DFT results

PBEsol predicts that antisite disorder in IrAl in Pm-3m (long-range order parameter 0.75, where 1 is ordered and 0 random) (remark: a cell changed shape, which a film might not allow) has a density ρ of 13.2 g/cc and a volume change relative to the perfect crystal with the same number of lattice sites (uncertainty at least 0.5 percentage points) of 3.0 %.

r²SCAN+rVV10 predicts that monoclinic ZrO2, space group P21/c, doped with lutetium (6.25% of cation sites) and containing 1.56% compensating oxygen vacancies (polar-phase (001) in-plane lattice, ε∥ = 0%, this phase in its lowest-energy epitaxial orientation, single quasirandom Zr30Lu2O63 supercell) has a density ρ of 6.071 g/cc and an effective polar phonon frequency of 347 cm^-1.

PBEsol predicts that randomly distributed O interstitials in CoAl in #221 (2.8 for every 100 atomic sites of the perfect crystal) (remark: the interstitials may not be on their most stable site) has a density ρ of 6.25 g/cc and a volume change relative to the perfect crystal with the same number of lattice sites (uncertainty at least 0.5 percentage points) of 2.8 %.

r²SCAN+rVV10 gives (Y, Ta)-codoped t-Hf0.5Zr0.5O2 (P42/nmc) with dopants on 6.25% and 6.25% of cation sites, respectively (polar-phase (001) in-plane lattice, ε∥ = -2%, this phase in its lowest-energy epitaxial orientation, single quasirandom Hf14Zr14Y2Ta2O64 supercell) a density ρ of 8.348 g/cc and an effective polar phonon frequency of 189 cm^-1.

r²SCAN+rVV10 predicts that P42/nmc tetragonal Hf0.5Zr0.5O2, Sr on 3.12% of cation sites, compensating O vacancies on 1.56% of O sites (polar-phase (111) in-plane lattice, ε∥ = 0%, this phase in its lowest-energy epitaxial orientation, single quasirandom Zr16Hf15SrO63 supercell) has a density ρ of 8.093 g/cc and an effective polar phonon frequency of 182 cm^-1.

r²SCAN+rVV10 predicts that monoclinic (P21/c) ZrO2 with Ti on 6.25% of the cation sites (clamped to the polar phase's (001) plane at -2% biaxial strain, in its own lowest orientation, one quasi-random Zr30Ti2O64 cell) has a density ρ of 5.935 g/cc and an effective polar phonon frequency of 360 cm^-1.

r²SCAN+rVV10 predicts that polar orthorhombic (Pca21) ZrO2 with Ce on 6.25% of the cation sites ((111) film at -1% biaxial strain, one quasi-random Zr30Ce2O64 cell) has a density ρ of 6.164 g/cc and an effective polar phonon frequency of 304 cm^-1.

r²SCAN+rVV10 gives polar orthorhombic (Pca21) Hf0.5Zr0.5O2 with La on 6.25% of the cation sites, Si on 3.12% of the cation sites and compensating vacancies on 1.56% of the O sites (stress-free, one quasi-random Zr15Hf14La2SiO63 cell) a density ρ of 7.834 g/cc and an effective polar phonon frequency of 293 cm^-1.

r²SCAN+rVV10 gives wurtzite AlN with In on 25% of the cation sites (stress-free, one quasi-random Al36In12N48 cell) a density ρ of 4.549 g/cc, an effective polar phonon frequency for E ⊥ c of 608 cm^-1 and an effective polar phonon frequency (∥ c) of 563 cm^-1.

r²SCAN+rVV10 gives polar Pca2₁ HfO2 containing Gd on 6.25% of cation sites together with compensating O-site vacancies on 1.56% of O sites ((111) film, equibiaxial strain +2%, one SQS realization, cell contents Hf30Gd2O63) a density ρ of 10.095 g/cc and an effective polar phonon frequency of 275 cm^-1.

PBEsol predicts that randomly distributed Si vacancies in Ni2Si in #62 (36% of Si sites, equivalent to 12.0 per 100 total lattice sites) (remark: the lattice partly rebuilt itself on relaxing; not fully relaxed) has a density ρ of 7.75 g/cc and a volume change relative to the perfect crystal with the same number of lattice sites (uncertainty at least 0.5 percentage points) of -8.7 %.

PBEsol gives randomly placed P atoms on Ti sites in Ti in P63/mmc (12.0 per 100 lattice sites) (remark: the lattice partly rebuilt itself on relaxing; a cell changed shape, which a film might not allow) a density ρ of 4.77 g/cc and a volume change relative to the perfect crystal with the same number of lattice sites (uncertainty at least 0.5 percentage points) of -4.6 %.

r²SCAN+rVV10 predicts that P42/nmc tetragonal Hf0.5Zr0.5O2, In on 18.8% of cation sites, compensating O vacancies on 4.69% of O sites (cell and ions relaxed to zero stress, single Hf13Zr13In6O61 SQS cell) (remark: the tetragonal cell is distorted, and is tetragonal only on average; nearer to cubic than to tetragonal) has a density ρ of 8.046 g/cc and an effective polar phonon frequency of 267 cm^-1.

r²SCAN+rVV10 gives polar Pca2₁ Hf0.5Zr0.5O2 containing Gd on 18.8% of cation sites together with compensating O-site vacancies on 4.69% of O sites (cell and ions relaxed to zero stress, single Hf13Zr13Gd6O61 SQS cell) (remark: the polar phase is strongly distorted; a more distorted form of the stress-free polar phase is lower) a density ρ of 8.096 g/cc and an effective polar phonon frequency of 267 cm^-1.

RPBE on rescaled r²SCAN cells predicts that amorphous Ti38B25N37 (without spin) (remark: not checked against measurements; a learned potential made the glass) has a density (ρ) of 4.14 g/cc.

rev-vdW-DF2 predicts that solid In(py)Br3 (orthorhombic molecular crystal in Pbca with 8 formula units in the unit cell) (remark: the crystal's structure is less sure, from a coarse mesh) has a mass density of 2.814 g/cc, a shortest unit-cell edge of 11.314 Å, a median(a, b, c) of 13.261 Å, a largest of the lattice parameters a, b and c of 13.644 Å and a lowest Γ-point optical phonon wavenumber of 14 cm^-1.

r²SCAN+rVV10 gives monoclinic (P21/c) ZrO2 with Si on 6.25% of the cation sites and uncompensated vacancies on 3.12% of the O sites (stress-free, one quasi-random Zr30Si2O62 cell) a density ρ of 5.599 g/cc and an effective polar phonon frequency of 352 cm^-1.

r²SCAN+rVV10 gives polar Pca2₁ Hf0.5Zr0.5O2 containing Mn on 9.38% of cation sites together with compensating O-site vacancies on 4.69% of O sites (cell and ions relaxed to zero stress, single Zr15Hf14Mn3O61 SQS cell) a density ρ of 7.781 g/cc and an effective polar phonon frequency of 287 cm^-1.

r²SCAN+rVV10 gives Si-substituted wurtzite Al0.75Sc0.25N (cation-site fraction 18.8%) with compensating cation vacancies (cation-site fraction 6.25%) (cell and ions relaxed to zero stress, single Al24Sc12Si9N48 SQS cell) a density ρ of 3.350 g/cc, an effective polar phonon frequency for E ⊥ c of 626 cm^-1 and an effective polar phonon frequency (∥ c) of 422 cm^-1.

PBEsol gives randomly distributed Ti vacancies in TiSi in #62 (6% of Ti sites, equivalent to 3.1 per 100 total lattice sites) a density ρ of 4.20 g/cc and a volume change relative to the perfect crystal with the same number of lattice sites (uncertainty at least 0.5 percentage points) of -0.6 %.

rev-vdW-DF2 predicts that solid Hf(C11H19NSi)Cl2 (C11H19NSi has SMILES CC(C)(C)[N-][Si](C)(C)c1ccc[cH-]1) (molecular crystal, space group P-1, 2 formula units per primitive cell, hypothetical packing copied from the Ti analogue, an ordered model of a disordered crystal) has a mass density of 1.938 g/cc.

r²SCAN+rVV10 gives Ge-substituted wurtzite Al0.67Sc0.33N (cation-site fraction 18.8%) with compensating cation vacancies (cation-site fraction 6.25%) (cell and ions relaxed to zero stress, single Al20Sc16Ge9N48 SQS cell) a density ρ of 3.853 g/cc, an effective polar phonon frequency for E ⊥ c of 577 cm^-1 and an effective polar phonon frequency (∥ c) of 421 cm^-1.

rev-vdW-DF2 predicts that solid In2(C8H18As)2(Et)4 (C8H18As has SMILES CC(C)(C)[As-]C(C)(C)C) (molecular crystal, space group P2/c, Z = 2 in the primitive cell) has a mass density of 1.580 g/cc and a length of the unique-axis lattice vector of 11.684 Å.

PBEsol gives randomly placed Ni atoms on Al sites in NiAl in Pm-3m (6.1 per 100 lattice sites, or 12% of the Al sites) a density ρ of 6.45 g/cc and a volume change relative to the perfect crystal with the same number of lattice sites (uncertainty at least 0.5 percentage points) of -1.2 %.